DFT results

| compound | symmetry | system | measured | functional | remark | result |
|---|---|---|---|---|---|---|
| CsSmSiS4 | P212121 | - | - | hybrid DFT (HSE06) | 4f levels left out | computed bandgap 3.82 eV |
| monoclinic Ca2 Ga9 Rh3 | C2/c, No. 15 | neutral gallium-site vacancy | - | DFT (r2SCAN) | - | vacancy-induced Δμ_tot 0.00 Bohr magnetons |
| cubic As4 Hf3 Li1 | Pm3̄m, No. 221 | - | - | DFT (r2SCAN) | - | weighted surface energy γ̄ (Wulff shape) 0.73 J/m²; area fraction of the dominant facet family in the Wulff shape 78.4 %; Wulff shape flatness 1; elongation of the crystal's equilibrium form 1; formation energy of a 5 nm nanoparticle -0.887 eV per atom |
| rhombohedral Ba1 Li3 Mn1 N3 | R3̄, No. 148 | - | - | DFT (r2SCAN) | - | mean atomic volume 12.6 A^3/atom |
| orthorhombic Si1 W2 | Fddd, No. 70 | - | - | DFT-PBEsol | - | total magnetic moment per atom 0.00 μB per atom |
| YAG (Y3Al5O12) | Ia-3d | start: r²SCAN | optical gap = 6.2 eV (garnet, approximate, ultraviolet absorption) | GW (G0W0@r2SCAN) | - | computed bandgap 7.42 eV |
| orthorhombic Cd1 Ir2 Sm2 | Immm, No. 71 | - | - | DFT (r2SCAN) | - | shear modulus μ 33 GPa; E 89 GPa |
| orthorhombic B4 Mg1 | Pnma, No. 62 | - | - | DFT (r2SCAN) | - | compression modulus 165 GPa |
| hexagonal Mn1 Si1 Ta1 | P6̄2m, No. 189 | - | - | DFT (r2SCAN) | - | total magnetic moment per atom 0.00 μB per atom |
| trigonal Fe4 O9 Ti2(0001) surface | P3̄, No. 147 | - | - | DFT (r2SCAN) | - | workfunction 4.02 eV |
| Cu2ZnSiTe2Se2 | C2 | - | - | a search for surface states (r2SCAN+rVV10) | may differ on a face or cut of like energy | computed energy depth to which empty surface states extend into the bandgap 0.00 eV; computed extent of occupied surface states into the band gap 0.00 eV; computed energy range of the band gap covered by surface states 0.00 eV |
| tetragonal Be1 Ge1 Sb2 | I4̄2d, No. 122 | - | - | RPBE | +0.95 eV on another face | ΔE_H* − ΔE_OH* from RPBE 0.32 eV |
| W3MoSe8 | P-6m2 | - | - | DD-r2SCANH with spin-orbit coupling | - | computed bandgap 1.34 eV |
| orthorhombic Cu1 Ni4 Tb1 | Cmmm, No. 65 | - | - | DFT (r2SCAN) | 4f moments left out; the magnetic order is undecided | maximum magnetic moment on an individual atom 0.29 Bohr magnetons; volume magnetization μ_0M 0.12 T; magnitude of the spin polarisation of the Fermi-level density of states 40 %; energy by which FM order is favored over the best competing order 1 meV per magnetic atom |
| cubic Ag26 F27 Li1(111) surface | Fm3̄m, No. 225 | - | - | DFT (r2SCAN) | - | surface energy 0.53 J/m² |
| Zn2VN3 | Cmc21 | - | - | r2SCAN+rVV10 | - | E_form -0.64 eV per atom |
| cubic Hf2 In2 Rh3 | Pn3̄m, No. 224 | neutral hafnium-site vacancy, Hf-rich | - | DFT (r2SCAN) | - | defect formation enthalpy ΔH_f 2.81 eV |
| trigonal Ge1 Li1 Sb1 Se3 | P3m1, No. 156 | - | - | r2SCAN+rVV10 | - | theoretical density 5.31 g cm⁻³; decomposition energy (negative if stable) 47 meV atom⁻¹; cohesive energy E_c 3.28 eV per atom |
| orthorhombic Nb1 Rh2 | Cmmm, No. 65 | - | - | DFT (r2SCAN) | - | theoretical density 11.08 g cm⁻³; decomposition energy (negative if stable) -12 meV atom⁻¹; cohesive energy E_c 6.30 eV per atom; electronic density of states at the Fermi level N(E_F) 0.57 per eV per atom |
| CsLaZnTe3 | Cmcm | - | - | DFT (r2SCAN) | - | total magnetic moment per atom 0.00 μB per atom |
| orthorhombic Ge1 Mn3 | Cmcm, No. 63 | elements: metals | - | DFT (r2SCAN) | - | ΔE for the lowest-energy site swap of two unlike atoms 1.81 eV |
| orthorhombic Pt1 S1 Y2 | Cmcm, No. 63 | - | - | DFT (r2SCAN) | another defect is cheaper | ΔE for the lowest-energy site swap of two unlike atoms 5.17 eV |
| tetragonal Ca8 O32 Sr23 Y1 | P4/mmm, No. 123 | - | - | r2SCAN0 | - | computed bandgap 0.00 eV |
| trigonal Fe1 Nb18 O36 Ti5 | P3, No. 143 | - | - | r2SCAN+U | - | E_form -2.76 eV per atom |